Calculated properties

* am-InGaZnO4, In atom (bonded to 6 O; 3.63 Å from the defect) at an O vacancy holding one H (charge -1; as H on metal; the missing O was bonded to 1 In and 3 Ga; nearest metals Ga at 2.0 Å, Ga at 2.2 Å, Ga at 2.5 Å, In at 2.5 Å and In at 2.9 Å): LAK on r2SCAN geometries (remark: such values missed their lab check, which had only other elements; a learned potential made the glass; metals trap two of the electrons, and in HSE06 such forms are almost never as stable as charge +1) quadrupole coupling C_Q of ¹¹⁵In 225 MHz